DFT results

* tetragonal Ti2Ni2Cu2InAl in P-4m2, keeping the Ti2Pt2Cu2InAl lattice: DFT-r2SCAN average nearest-neighbor distance 2.652 Å, average distance from the Ni site to its 13 nearest neighbors 2.828 Å
* AlGa2NO7 in Cm: WC computed minimum vertical band gap 2.861 eV
* tetragonal Mn2CdZnO4 in I-42m, keeping the Mg2CdZnO4 lattice: PET-OMat-S (machine-learned potential) (remark: without LO-TO splitting) highest Γ-point phonon frequency 533 cm⁻¹
* AuBSe2 in I-42d: DFT-r2SCAN average electron effective mass 0.10 m0